Al5AsSb4 (No. 160) by DFT (PBE) → theoretical smallest direct gap 0.432 eV
Br4Cd3Cl2 (No. 2), sheet, 1-layer by r2SCAN+D3(BJ) → cleavage energy Ecl 0.19 J m-2
kesterite-type Cu2S4SnZn, neutral hydrogen interstitial defect (H_i), 32-atom supercell, elemental reference states by SevenNet-l3i5 (machine-learned potential) → E_f 0.51 eV
GeN4Si2 (No. 122) by DFT (r2SCAN) (remark: doubtful: it includes the strain energy of another functional's geometry) → ΔEf -0.79 eV atom⁻¹
BNi2 (No. 140), neutral hydrogen interstitial defect (H_i), boron-rich, 24 atoms/cell by PET-MAD-S 1.6 (machine-learned potential) → E_f 0.53 eV
GeHfO4(100) (No. 65), d_slab = 6.6 Å by DFT (r2SCAN) → E_surf 0.89 J m-2
Bi2Mg2Yb (No. 164), neutral oxygen interstitial defect (O_i), referenced to the elemental phases, 30 atoms per supercell, biaxial ε∥ = -1.2% in (0001) by DFT (PBE) (remark: doubtful) → E_f -2.98 eV
Ba2P (R-3m), (10-11) surface, 15.6 Å film by DFT (PBEsol) → E_surf 0.39 J m-2
Si3Sn (No. 42), gallium incorporated on the tin sublattice (Ga_Sn), 12.5% Ga substitution by DFT (PBEsol) (remark: doubtful) → average distance from the dopant site to its 4 nearest neighbors 2.426 Å
Al2As2In3P3(010) (No. 8), d_slab = 6.1 Å by HSE06@PBE → E_vac − E_CBM 4.53 eV
CsGaS2-mC16 (C2/c), (001) surface, 8.3 Å film by HSE06@PBE → E_vac − E_CBM 2.39 eV
Al5Co2IrNi2 (No. 160) by DFT (PBEsol) → density of states within about 0.4 eV of the Fermi energy 0.530 states/eV per atom, spin polarisation in the vicinity of the Fermi level -7.80 %, largest local magnetic moment (spin contribution) 0.551 μB
InSn (No. 123) by DFT (PBEsol) (remark: doubtful: the cell and its end members may not have kept one structure) → enthalpy of mixing ΔH_mix with respect to pure I4/mmm indium and I4/mmm tin 6.004 meV per atom
ZrTiCS (R3m), (11-20) surface, 6.7 Å film by PET-MAD-S 1.6 (machine-learned potential) → E_surf 2.25 J m-2
Al4GaSb5(010) (No. 44), d_slab = 10.9 Å by PBE0@PBE → ionization energy 5.43 eV
NiAs-type PV(10-10), d_slab = 5.3 Å by DFT (PBEsol) → density of states within about 0.2 eV of the Fermi energy 0.968 states/eV per atom
wurtzite BN, neutral boron monovacancy (V_B), 36-atom supercell at +1.5% equibiaxial strain parallel to (0001), B-rich growth conditions by DFT (PBE) (remark: doubtful: it includes the strain energy of another functional's geometry) → E_f 7.66 eV
IrPtSi2 (Pmc21) by DFT (PBE) → cell volume per atom 14.9 Å³ per atom
Al2Cu(10-10) (No. 164), d_slab = 9.8 Å by DFT (PBEsol) → density of states within about 0.2 eV of the Fermi energy 0.357 states/eV per atom
Fe(111) (No. 225), d_slab = 11.8 Å by DFT (r2SCAN) (remark: doubtful) → density of states within about 0.2 eV of the Fermi energy 1.938 states/eV per atom
rocksalt OZn(001) (No. 225), d_slab = 6.4 Å by DFT (PBEsol) → E_vac − E_CBM 4.38 eV [measured: OZn (P63mc): electron affinity 4.35 eV (approximate)]
CrB-type BNi(001), d_slab = 8.9 Å by DFT (PBEsol) → E_surf 2.82 J m-2
Li2NbO6Ta (No. 146) by CHGNet 0.3.0 (machine-learned potential) → θD^el 442.8 K
NZr (No. 139), neutral nitrogen monovacancy (V_N), 32-atom supercell at +3% equibiaxial strain parallel to (001), Zr-rich growth conditions by PET-OMAD-S (machine-learned potential) → E_f -0.81 eV